Simulation summary

Formula  System  Functional  Remark  Result
the reaction HI* → H* + I* on Si-terminated Mo3Si(110) precovered with 6.7 I per nm²  1.35 nm² cell  harmonic transition-state theory on optB88-vdW//rev-vdW-DF2  the same calculation in rev-vdW-DF2 missed its lab check on clean surfaces' barriers  log10 of the forward rate constant in s⁻¹ (200 °C) 8.1; log10 of the forward rate constant in s⁻¹ (300 °C) 8.9; log10 of the forward rate constant in s⁻¹ (400 °C) 9.5; log10 of the backward rate constant in s⁻¹ (300 °C, per site at unit coverages) 9.2
decomposition of surface-bound CH3N(CH3)CH2CHN(CH3)CH3 to surface-bound CH3N(CH3)CHCH2 and N(CH3)2 on aluminum-terminated NiAl(100)  -  harmonic transition-state theory on rev-vdW-DF2  this method missed its lab check on barriers  log10 of the forward rate constant in s⁻¹ (200 °C) 6.4; log10 of the forward rate constant in s⁻¹ (300 °C) 7.7; log10 of the forward rate constant in s⁻¹ (400 °C) 8.7; log10 of the backward rate constant in s⁻¹ (300 °C, per site at unit coverages) -7.1
reaction Zr(CH3)Cp2* → Zr(CH3)(Cp)* + (Cp)* on Al-terminated D023-ZrAl3(110)  -  harmonic transition-state theory on r2SCAN+rVV10//rev-vdW-DF2  the same calculation in rev-vdW-DF2 missed its lab check on barriers; the barrier may be far too high, as the path may not begin at the reactant's lowest pose  log10 of the forward rate constant in s⁻¹ (200 °C) 5.0; log10 of the forward rate constant in s⁻¹ (300 °C) 6.4; log10 of the forward rate constant in s⁻¹ (400 °C) 7.5; log10 of the backward rate constant in s⁻¹ (300 °C, per site at unit coverages) 1.8
reaction Mo((CH3)3CN)2(NH)* → Mo((CH3)3CNH)((CH3)3CN)N* on Mo/N-terminated β-Mo2N(001)  -  harmonic transition-state theory on rev-vdW-DF2  this method missed its lab check on barriers  log10 of the forward rate constant in s⁻¹ (200 °C) -2.9; log10 of the forward rate constant in s⁻¹ (300 °C) 0.0; log10 of the forward rate constant in s⁻¹ (400 °C) 2.0; log10 of the backward rate constant in s⁻¹ (300 °C) 1.5
the reaction Al(CH3)2Cl* + NiCl2* → Al(CH3)2Cl2* + NiCl* on Al-terminated Ni2Al3(10-11)  -  harmonic transition-state theory on r2SCAN+rVV10//rev-vdW-DF2  the same calculation in rev-vdW-DF2 missed its lab check on barriers; a lower path, on which other bonds change too, may exist  log10 of the forward rate constant in s⁻¹ (200 °C, per site at unit coverages) 2.0; log10 of the forward rate constant in s⁻¹ (300 °C, per site at unit coverages) 3.9; log10 of the forward rate constant in s⁻¹ (400 °C, per site at unit coverages) 5.2; log10 of the backward rate constant in s⁻¹ (300 °C, per site at unit coverages) 4.7
elementary step cyclo[CH(O)CHCH2CH2CHCH]* → 1,3-CHD* + O* over Rh(100)  chd: 1,3-cyclohexadiene  harmonic transition-state theory on RPBE//rev-vdW-DF2  -  log10 of the forward rate constant in s⁻¹ (200 °C) 4.5; log10 of the forward rate constant in s⁻¹ (300 °C) 6.0; log10 of the forward rate constant in s⁻¹ (400 °C) 7.2; log10 of the backward rate constant in s⁻¹ (300 °C, per site at unit coverages) -0.7
reaction H2* + F* → HF* + H* on Ru/Si-terminated CsCl-type RuSi(110) precovered with 15.4 F per nm²  slab area 0.97 × 10⁻¹⁴ cm² per cell  harmonic transition-state theory on RPBE//rev-vdW-DF2  the surface itself rearranges; the layer rearranges into a lower form than its reference; an adsorbed state may be short-lived; the layer has a lower arrangement that the search missed; the search may have missed a lower arrangement of the layer; may include a further rebuilding of the surface; the layer is metastable  log10 of the forward rate constant in s⁻¹ (200 °C, per site at unit coverages) 12.2; log10 of the forward rate constant in s⁻¹ (300 °C, per site at unit coverages) 12.3; log10 of the forward rate constant in s⁻¹ (400 °C, per site at unit coverages) 12.4; log10 of the backward rate constant in s⁻¹ (300 °C, per site at unit coverages) -1.0
the reaction NH3* → NH2* + H* on Mo(321) precovered with 3.6 N(CH3)2 per nm²  1.11 nm² cell  harmonic transition-state theory on optB88-vdW//rev-vdW-DF2  the same calculation in rev-vdW-DF2 missed its lab check on clean surfaces' barriers  log10 of the forward rate constant in s⁻¹ (200 °C) 7.1; log10 of the forward rate constant in s⁻¹ (300 °C) 8.1; log10 of the forward rate constant in s⁻¹ (400 °C) 8.8; log10 of the backward rate constant in s⁻¹ (300 °C, per site at unit coverages) -3.7
reaction Hf(NH3)CpCl3* → Hf(NH2)CpCl3* + H* on Hf/N-terminated HfN(100)  -  harmonic transition-state theory on RPBE//rev-vdW-DF2  an adsorbate's ring lies on the surface, and has nearly left its metal; the barrier may be far too high, as the path may not begin at the reactant's lowest pose  log10 of the forward rate constant in s⁻¹ (200 °C) -4.5; log10 of the forward rate constant in s⁻¹ (300 °C) -1.6; log10 of the forward rate constant in s⁻¹ (400 °C) 0.4
Cu(dmap)2* → Cu(CH3N(CH3)CH2CH(CH2)O)(dmap)* + H* on the Al-terminated θ-CuAl2(001) slab precovered with 3.8 adsorbed CH3 per nm²  1.83 nm² cell, dmap: 1-dimethylamino-2-propoxide  harmonic transition-state theory on RPBE//rev-vdW-DF2  the surface itself rearranges; the layer rearranges into a higher form than its reference, and a lower one may exist; a pose with a barely broken bond is lower; an adsorbed state may be short-lived; the search may have missed a lower arrangement of the layer; may be too fast, as any rise to the separated fragments isn't counted  log10 of the forward rate constant in s⁻¹ (200 °C) -2.4; log10 of the forward rate constant in s⁻¹ (300 °C) 0.2; log10 of the forward rate constant in s⁻¹ (400 °C) 2.1
reaction AlCpCl* → AlCl* + (Cp)* on Al/Co-terminated CoAl(110)  -  harmonic transition-state theory on rev-vdW-DF2  this method missed its lab check on barriers; an adsorbate's ring lies on the surface, and has nearly left its metal  log10 of the forward rate constant in s⁻¹ (200 °C) 8.7; log10 of the forward rate constant in s⁻¹ (300 °C) 9.6; log10 of the forward rate constant in s⁻¹ (400 °C) 10.2
cleavage of the ring–SiI2 bond in cyclo[CH(SiI2)CHCHCHCH]*, giving (Cp)* and SiI2*, on the (010) face of NiSi terminated by Ni/Si (axes b < a < c)  -  harmonic transition-state theory on optB88-vdW//rev-vdW-DF2  the same calculation in rev-vdW-DF2 missed its lab check on barriers; a bond is so stretched that an adsorbate may be little more than its pieces; the barrier may be far too high, as the path may not begin at the reactant's lowest pose  log10 of the forward rate constant in s⁻¹ (200 °C) 2.8; log10 of the forward rate constant in s⁻¹ (300 °C) 4.6; log10 of the forward rate constant in s⁻¹ (400 °C) 5.9
CH3CH2OH* → CH3CHOH* + H* on Ru(0001) precovered with 0.6 cymene nm⁻²  1.59 nm² cell, cymene: p-cymene  harmonic transition-state theory on rev-vdW-DF2  this method missed its lab check on clean surfaces' barriers  log10 of the forward rate constant in s⁻¹ (200 °C) 7.0; log10 of the forward rate constant in s⁻¹ (300 °C) 7.9; log10 of the forward rate constant in s⁻¹ (400 °C) 8.6; log10 of the backward rate constant in s⁻¹ (300 °C, per site at unit coverages) 6.2
CoH(PF3)4_ad → CoH(PF3)3_ad + PF3_ad on Co-precovered CoSi2(111) (Si-term., 6.1 Co_ad/nm²)  slab area 1.49 × 10⁻¹⁴ cm² per cell  harmonic transition-state theory on rev-vdW-DF2  this method missed its lab check on clean surfaces' barriers; an adsorbed state may be short-lived; the program warned about an electronic state; no saddle, as the path falls straight to the products; may be too fast, as any rise to the separated fragments isn't counted; further bonds break past the saddle  log10 of the forward rate constant in s⁻¹ (200 °C) 10.6; log10 of the forward rate constant in s⁻¹ (300 °C) 10.5; log10 of the forward rate constant in s⁻¹ (400 °C) 10.5
the reaction CH3NH2* → CH3* + NH2* on Sc/Si-terminated ScSi(010) (axes c < a < b)  -  harmonic transition-state theory on rev-vdW-DF2  this method missed its lab check on barriers  log10 of the forward rate constant in s⁻¹ (200 °C) -0.4; log10 of the forward rate constant in s⁻¹ (300 °C) 1.9; log10 of the forward rate constant in s⁻¹ (400 °C) 3.6; log10 of the backward rate constant in s⁻¹ (300 °C, per site at unit coverages) -9.2; log10 of the reaction probability per collision from the gas (300 °C) -4.4
bond scission in SiHCl3* yielding SiHCl2* + Cl* on Si-terminated TaSi2(10-12) after adsorption of an additional 11.8 Si atoms nm⁻²  slab area 1.53 × 10⁻¹⁴ cm² per cell  harmonic transition-state theory on optB88-vdW//rev-vdW-DF2  the same calculation in rev-vdW-DF2 missed its lab check on clean surfaces' barriers  log10 of the forward rate constant in s⁻¹ (200 °C) 5.9; log10 of the forward rate constant in s⁻¹ (300 °C) 7.0; log10 of the forward rate constant in s⁻¹ (400 °C) 7.8; log10 of the backward rate constant in s⁻¹ (300 °C, per site at unit coverages) -1.8; log10 of the reaction probability per collision from the gas (300 °C) -3.9